formula	space group	case	method	remark	result
chalcopyrite CdGeAs2	-	Mn_{Cd} defect, sublattice concentration 1/8	r2SCAN	doubtful	substitutional energy -0.1 eV
A15 Nb3Si	Pm-3n	Sn substituting for Nb, 1 in 24	HSE06	-	substitutional energy 0.2 eV
Rh4Ir5	Immm	(0 0 1) slab, 5.7 Å thin film	HISS	-	DOS near E_F (about ±0.2 eV) 0.828 states/eV per atom
NbZrTe4	P-3m1	Te_{Nb}^× defect, 24 atoms per supercell	PBEsol+DMFT	-	largest screened d-shell local moment in the paramagnetic phase 0.475 Bohr magnetons; instantaneous d-shell moment (maximum over sites) 1.820 Bohr magnetons